Compound & Symmetry & Method & Result \\
\hline
ordered Cs3AuI0.5Br1.5 & C2 & DFT-HSE06 & average distance from I to its 6 nearest neighbors 3.830 Å; average distance from Br to its 6 nearest neighbors 3.702 Å \\
K2MgHfTe4 & I-42m & DFT-PBEsol & bulk modulus B 20 GPa \\
BaAg2SeTe & P3m1 & DFT-HSE06 & formation energy -0.99 eV per atom \\
Ba2FeO3 & Immm & DFT-PBEsol & atomic volume 16.4 Å3/atom \\
ordered Hf0.5Ti0.5Zn & P4mm & RPA@r²SCAN & formation energy -0.14 eV per atom \\
HfPd & P4/nmm & MACE-MPA-0 (machine-learned potential) & atomic volume 18.2 Å3/atom \\
MgAuPdZn & F-43m & WC & DOS within ~0.2 eV of EF 0.316 states/eV per atom; mean carrier speed at the Fermi energy 11.04 10⁵ m/s \\
MgLi2SiSe4 & I-42m & DFT-HSE06 & theoretical band gap Eg 3.33 eV \\